Computed values

Crystal, System, Functional, Result
gaseous Te(NH2), name: amidotellurium, ωB97M-V//ωB97X-D3(BJ), Te-centred 5p character of the orbital holding the additional electron in the structurally relaxed anion 90 %; N-centred 2p character of the orbital holding the additional electron in the structurally relaxed anion 8 %; RMS orbital radius of the additional electron in the relaxed negative ion 1.8 Å
gaseous Te(iPr)Cl, name: chloro(isopropyl)tellurium, ωB97M-V//ωB97X-D3(BJ), Te-centred 5p character of the orbital holding the additional electron in the structurally relaxed anion 69 %; Cl-centred 3p character of the orbital holding the additional electron in the structurally relaxed anion 25 %; RMS orbital radius of the additional electron in the relaxed negative ion 2.1 Å
gaseous TeBr3, name: tellurium tribromide, ωB97M-V//ωB97X-D3(BJ), Te-centred 5p character of the orbital holding the additional electron in the structurally relaxed anion 70 %; Br-centred 4p character of the orbital holding the additional electron in the structurally relaxed anion 29 %; RMS orbital radius of the additional electron in the relaxed negative ion 2.1 Å
gaseous Te(SiH3)Cl, name: chloro(silyl)tellurium, ωB97M-V//ωB97X-D3(BJ), Te-centred 5p character of the orbital holding the additional electron in the structurally relaxed anion 67 %; Cl-centred 3p character of the orbital holding the additional electron in the structurally relaxed anion 27 %; RMS orbital radius of the additional electron in the relaxed negative ion 2.1 Å
gaseous TeCl(SMe), name: chloro(methanethiolato)tellurium, ωB97M-V//ωB97X-D3(BJ), Te-centred 5p character of the orbital holding the additional electron in the structurally relaxed anion 68 %; S-centred 3p character of the orbital holding the additional electron in the structurally relaxed anion 16 %; Cl-centred 3p character of the orbital holding the additional electron in the structurally relaxed anion 12 %; RMS orbital radius of the additional electron in the relaxed negative ion 2.1 Å
gaseous TeOF2, name: difluorooxotellurium, ωB97M-V//ωB97X-D3(BJ), Te-centred 5p character of the orbital holding the additional electron in the structurally relaxed anion 62 %; O-centred 2p character of the orbital holding the additional electron in the structurally relaxed anion 27 %; F-centred 2p character of the orbital holding the additional electron in the structurally relaxed anion 9 %; RMS orbital radius of the additional electron in the relaxed negative ion 1.7 Å